DFT results

Mo2AsP [Imm2, No. 44]
functional: DFT (r2SCAN)
L* value: 76
colour parameter a*: 2
CIE b*: 0.00
C*_ab: 2